{"compound": "InGaZnO4 in a low-density amorphous state at 5.53 g/cm³", "system": "In atom (bonded to 6 O; 3.37 Å from the defect) at an O vacancy holding one H (charge -1; as H on metal; the missing O was bonded to 1 In, 1 Ga and 1 Zn; nearest metals Zn at 1.8 Å, In at 2.4 Å, Ga at 2.8 Å, In at 2.9 Å and Zn at 3.0 Å)", "method": "HSE06 on r²SCAN geometries", "remark": "such values missed their lab check, which had only other elements; a learned potential made the glass; metals trap two of the electrons, and in HSE06 such forms are almost never as stable as charge +1; includes a lasting rearrangement of the glass", "¹¹⁵In NQCC (C_Q) [MHz]": -170}
{"compound": "Ni2Al3", "space_group": "P-3m1", "system": "randomly placed Al vacancies, 3.0 per 100 lattice sites, or 5% of the Al sites, atoms at rest, averaged over directions", "method": "r²SCAN + Kubo-Greenwood on PBEsol geometries", "remark": "not checked against measurements; over 15% unsure, as the sampled cells differ", "residual resistivity ρ0 [micro-ohm cm]": 40.7, "ratio of residual resistivity ρ0 to defect content [μΩ cm per % of sites]": 14}
{"compound": "monoclinic HfO2", "system": "Ag_Hf defect, μ_tot(q = +1) = 0 μB, μ_tot(q = 0) = 1 μB", "method": "HSE06 + one-dimensional multiphonon theory", "remark": "one charge is never the lowest (negative U); the carrier changes its orbital on the way; one vibration describes it poorly; the host also self-traps holes; from an extrapolated curve; such values missed their lab check badly, and real capture can be far faster", "direct multiphonon-emission cross section for valence-band hole capture at 300 K, q = 0 [cm²]": 6.6e-22, "direct multiphonon-emission cross section for valence-band hole capture at 450 K, q = 0 [cm²]": 2e-20, "nonradiative hole capture coefficient at 300 K, direct multiphonon emission, for a centre initially in charge state 0 [cm³/s]": 4.4e-15, "Ea of the hole-capture cross-section σp(T) around 300 K (initial charge state q = 0) [eV]": 0.25}
{"compound": "bare Rh(111) surface", "system": "reaction N2H4 → NH2* + NH2* (dissociative adsorption), surface cell area 0.99 nm²", "method": "transition-state theory on rev-vdW-DF2//r²SCAN+rVV10", "remark": "r2SCAN+rVV10 missed its lab check on barriers; its electronic state is in doubt; r2SCAN+rVV10's magnetism here may be an artefact", "common logarithm of the rate constant in s⁻¹ for the adsorbed reactant to cross the barrier at 100 °C": 9.0, "common logarithm of the rate constant in s⁻¹ for the adsorbed reactant to cross the barrier at 200 °C": 9.8, "common logarithm of the rate constant in s⁻¹ for the adsorbed reactant to cross the barrier at 300 °C": 10.4, "common logarithm of the rate constant in s⁻¹ for the adsorbed reactant to cross the barrier at 400 °C": 10.8}
{"compound": "H2O adsorbed on bare TiC(100)", "system": "coverage 0.82 per nm², intact", "method": "r²SCAN+rVV10", "surface preparation energy (distortion to the adsorption geometry) [eV]": 0.05, "E(adsorbate in adsorbed geometry) − E(relaxed free adsorbate) [eV]": 0.00, "E_int between the deformed adsorbate and surface [eV]": -0.76, "Ec^nl contribution to E_ads [eV]": -0.12, "change in zero-point energy upon adsorption [eV]": 0.09, "highest-frequency harmonic mode of the adsorbate [cm⁻¹]": 3781}
{"compound": "wurtzite GaN alloyed with Be and Ti at 16.7% and 16.7% of the cation sites, respectively", "system": "fully relaxed, single Ga32Be8Ti8N48 SQS", "method": "r²SCAN+rVV10", "remark": "not checked against measurements", "longitudinal bulk acoustic wave velocity along the c axis, open circuit [km s⁻¹]": 7.84}
{"compound": "bare Cu(111) surface", "system": "O atom (bonded to C and Si) of intact adsorbed Si(nPr)(OMe)3, adsorbate coverage of 0.67 per nm²", "method": "r²SCAN ΔSCF on r²SCAN+rVV10 geometries", "remark": "not checked against measurements", "core-level O 1s binding-energy shift (relative to O bonded to C and Si in gaseous Si(nPr)(OMe)3, after adding the adsorbate-free surface's work function) [eV]": 0.04, "initial-state part of the O 1s shift (relative to O bonded to C and Si in gaseous Si(nPr)(OMe)3, after adding the adsorbate-free surface's work function) [eV]": 1.54, "final-state (screening) part of the O 1s shift (relative to O bonded to C and Si in gaseous Si(nPr)(OMe)3, after adding the adsorbate-free surface's work function) [eV]": -1.50}
{"compound": "surface decomposition of CH3N* to CH3* + N* on the Si termination of tetragonal-phase MoSi2(112)", "method": "harmonic transition-state theory on rev-vdW-DF2", "remark": "this method missed its lab check on barriers; the surface itself rearranges", "log10 of the reverse rate coefficient in s⁻¹ per surface site at 300 °C, for unit coverages of the reacting species": -10.0}
{"compound": "Pd", "space_group": "Fm-3m", "system": "Cl trapped at a vacancy", "method": "RPBE on rescaled r²SCAN geometries", "remark": "not checked against measurements; run without spin, though r2SCAN would give the crystal moments", "base-10 logarithm of the number of vacancies per host atom needed to bind half of the chlorine atoms at 100 °C": -40.3, "base-10 logarithm of the number of vacancies per host atom needed to bind half of the chlorine atoms at 400 °C": -23.3, "base-10 logarithm of the number of vacancies per host atom needed to bind half of the chlorine atoms at 800 °C": -15.4}
{"compound": "clean ruthenium (0001) surface", "system": "ordered monolayer of the thiol C11H24OS (R-SH → RS* + ½ H2, R = 11-hydroxyundecyl), coverage 4.54 molecules nm⁻², 2 per surface cell", "method": "rev-vdW-DF2", "remark": "this kind of calculation missed its lab check; such changes were mostly too negative", "work function change upon coating [eV]": -2.19}
{"compound": "missing O atom near the interface of amorphous Al2O3 with amorphous SiO2", "system": "2.1 Å into the amorphous Al2O3 from interface 2, site bonded to 3 Al, EF at the VBM of amorphous Al2O3, vs. O2 molecules", "method": "r²SCAN", "remark": "one site in one model; includes a wider rearrangement of the stack; not converged with the cell's size; a lower structure may be missing; not checked against measurements", "defect formation energy in charge state +2 [eV]": 1.33}
{"compound": "bare α-Al2O3 (0001) substrate", "system": "surface O atom (bonded to 4 Al; level with the adsorbate-free surface's top heavy atom) beside reacted NF3 (split into NO (with O from the slab, with no bond to the surface) and 3 × F (on Al)), adsorbate coverage of 0.73 per nm²", "method": "HSE06 ΔSCF on r²SCAN+rVV10 geometries", "remark": "its lab check passed, but had no case like this; other products may be lower", "O 1s binding energy (referenced to the vacuum level of the adsorbate-free surface, calibrated to one measured line) [eV]": 536.63, "oxygen 1s core-electron binding energy shift (ΔCEBE) from the same level in the substrate [eV]": 1.39}
{"compound": "the reaction Si3H8* → SiH3SiH2SiH2* + H* on Co/Si-terminated CoSi(100)", "method": "harmonic transition-state theory on optB88-vdW//rev-vdW-DF2", "remark": "the same calculation in rev-vdW-DF2 missed its lab check on barriers; an adsorbate has partly split; it probably has a faster way to split; no saddle was found on the path", "log10 of the forward rate constant in s⁻¹ at 200 °C": 11.5, "log10 of the forward rate constant in s⁻¹ at 300 °C": 12.0, "log10 of the forward rate constant in s⁻¹ at 400 °C": 12.3, "log10 of the reverse rate coefficient in s⁻¹ per surface site at 300 °C, for unit coverages of the reacting species": 10.6}
{"compound": "in-plane C_S + V_S pair in a suspended 2H-WS2 monolayer", "method": "r²SCAN+rVV10 + SOC", "remark": "such values missed their lab check", "(0/-) acceptor level above the valence band [eV]": 0.90, "(0/-) acceptor level below the conduction band [eV]": 0.81, "(0/-1) charge transition level relative to the vacuum level [eV]": -4.83, "(-/2-) double acceptor level above the valence band [eV]": 2.08, "(-/2-) double acceptor level below the conduction band [eV]": -0.37, "(-1/-2) charge transition level relative to the vacuum level [eV]": -3.64}
{"compound": "gas-phase DEA pathway of SbH2(SiH3) with SbH2⁻ as the ionic fragment and SiH3 as the neutral fragment", "method": "CCSD(T)//ωB97X-D3(BJ)", "remark": "not checked against measurements", "thermodynamic energy threshold E_thr at 0 K [eV]": 1.07}
{"compound": "missing O atom near the interface of amorphous HfO2 with amorphous InGaZnO4", "system": "a-InGaZnO4 side, 5.2 Å from interface 2, local coordination 1 Ga + 2 In", "method": "TASK", "remark": "one site in one model; shallow levels aren't counted; includes a wider rearrangement of the stack; a lower structure may be missing", "most stable defect charge state with the Fermi energy at the amorphous InGaZnO4 valence-band edge [e]": 2, "equilibrium defect charge in the n-type limit, EF = EC of amorphous InGaZnO4 [e]": 0.00}
{"compound": "one Ir atom on free-standing monolayer 1H-MoS2 with one S vacancy in the upper face, at 4% biaxial tension", "system": "where it lands from above, in a periodic sheet of 80 atoms", "method": "HSE06+rVV10 on r²SCAN+rVV10 geometries", "highest occupied level relative to vacuum on the atom side [eV]": -6.03, "lowest unoccupied level relative to vacuum on the atom side [eV]": -5.05}
{"compound": "rearranged, fluorinated (10-10) surface of wurtzite ZnO with fluorine on it, after exchange of 4.5 oxygen atoms per square nanometer for 2 F each", "system": "surface unit cell of 1.34 nm²", "method": "r²SCAN+rVV10", "remark": "a rebuilt layer, which a real surface needn't reach; from a provisional projection", "average ICOHP of intact back bonds to F and O before modification, for surface Zn that bonds to 1 added F [eV]": -1.95, "average ICOHP of intact back bonds to F and O after modification, for surface Zn bonded to 1 added F [eV]": -2.00}
{"compound": "WN", "space_group": "Pm-3m", "system": "interstitial Ti diffusion", "method": "HSE06 on r²SCAN geometries", "remark": "not checked against measurements; a lower path may be missing; a hybrid on so coarse a k-mesh is unreliable in a metal", "3D migration barrier [eV]": 6.81}
{"compound": "(101) surface of α-cristobalite SiO2 with 4.9 Q³ silanols/nm²", "system": "band of the O-H stretch of hydrogen-bonded OH bonded to Si (one mode per cell) at the reacting site after the step Hf-O-H* + SiH3(NiPr2) → Hf-O-SiH3* + HNiPr2 (earlier: HfCl4 binds at O-H and loses Cl as HCl, then H2O replaces the grafted group's Cl with OH, releasing HCl (three times)), 1.6 nm² supercell", "method": "GGA-PBEsol", "remark": "not checked against measurements; the product may have lower forms; rough, from few k-points", "infrared band strength per cell, summed over the two in-plane axes [km/mol]": 1600}
{"compound": "gaseous MoBr(CO)4", "system": "name: bromotetracarbonylmolybdenum", "method": "r²SCAN-D4//ωB97X-D3(BJ)", "remark": "not checked against measurements; a ground state's spin is unsure", "adiabatic ionization potential [eV]": 8.03}
{"compound": "surface reaction Ni(CH2CHCH2)2_ads + H_ads → Ni(CH2CHCH2)_ads + CH3CHCH2_ads on Si-terminated NiSi2(111)", "method": "optB88-vdW//rev-vdW-DF2", "remark": "this method puts whole depositions too far uphill", "reaction energy with each species adsorbed separately [eV]": -0.62}
{"compound": "the gas-phase dissociative ionization e⁻ + 1-C6H12 → nPr⁺ (rearranged) + allyl + 2 e⁻", "system": "parent molecule: 1-hexene, allyl: allyl radical", "method": "r²SCAN-D4//ωB97X-D3(BJ)", "thermodynamic energy threshold E_thr at 0 K [eV]": 9.91}
{"compound": "anatase TiO2 with 1 Si for Ti in 16 formula units", "system": "stress-free, space group P-4m2", "method": "r²SCAN+rVV10", "remark": "not checked against measurements", "average length of the bonds to titanium [Å]": 1.942, "effective CN of Ti atoms": 5.9, "average length of the bonds to silicon [Å]": 1.807, "effective CN of Si atoms": 6}
{"compound": "Ni single atom on suspended monolayer h-BN with a single V_N defect", "system": "at its adsorption site for approach from above", "method": "r²SCAN+rVV10", "remark": "this method missed its lab check", "height relative to the layer mid-plane (negative below) [Å]": 1.32}
{"compound": "gas-phase DEA pathway of SnH2(CO) with SnH2⁻ as the ionic fragment and CO as the neutral fragment", "method": "B2GP-PLYP-D3(BJ)//ωB97X-D3(BJ)", "remark": "not checked against measurements", "thermodynamic energy threshold E_thr at 0 K [eV]": -0.67}
{"compound": "ZrCp(NMe2)3 adsorbed on TiN(111), with a full layer of O in the places of the next N", "system": "molecular adsorbate, areal density 0.68 nm⁻²", "method": "r²SCAN+rVV10", "remark": "an idealized termination; a bond of the surface opens", "shortest N-Ti bond length between adsorbate and surface [Å]": 2.03, "largest change in d(Zr–N) from the free to the adsorbed molecule [Å]": 0.275, "largest change in d(Zr–C) from the free to the adsorbed molecule [Å]": -0.080, "largest change in d(C–N) from the free to the adsorbed molecule [Å]": 0.044}
{"compound": "otherwise hydrogen-covered silicon (110) face", "system": "band of the antisymmetric Ge-H stretch of GeH3 bonded to Si (one mode per cell) at the reacting site before the step GeH3* → GeH* + H2(g) (at two bonded surface atoms (Si-GeH3 and Si-H)), 1.3 nm² supercell", "method": "rev-vdW-DF2", "harmonic wavenumber [cm⁻¹]": 2050}
{"compound": "TiAl3", "space_group": "I4/mmm", "system": "off-center O on Al's site, Al on 2b sites, Al3Ti prototype (D0_22)", "method": "PBEsol + defect scattering theory", "remark": "not checked against measurements", "Δρ0,avg/c in the dilute limit [μΩ cm per at.%]": 31.1}
{"compound": "gaseous HfF4(CO)", "system": "name: carbonyltetrafluorohafnium", "method": "ωB97X-D3(BJ)", "maximum F–Hf–F valence angle [deg]": 115}
{"compound": "gas-phase reaction ZnMe(NHMe) → ZnMe + NHMe", "method": "ωB97M-V//PBE0-D3(BJ)", "remark": "not checked against measurements", "bond dissociation enthalpy, ΔH_298 [kJ mol⁻¹]": 315.6, "ΔG_rxn at 298 K and 1 bar [kJ mol⁻¹]": 273, "ΔG_rxn at 500 K and 1 bar [kJ mol⁻¹]": 242, "ΔG_rxn at 700 K and 1 bar [kJ mol⁻¹]": 211}
{"compound": "Zr2Mg", "space_group": "R-3m", "system": "r2SCAN-relaxed structure", "method": "HSE06", "Sharvin conductance per unit area through the (0001) plane [×10¹⁵ S/m²]": 0.144, "Sharvin conductance per unit area through the (10-10) plane [×10¹⁵ S/m²]": 0.435, "Sharvin conductance per unit area through the (11-20) plane [×10¹⁵ S/m²]": 0.443, "Sharvin conductance per unit area through the (10-11) plane [×10¹⁵ S/m²]": 0.432}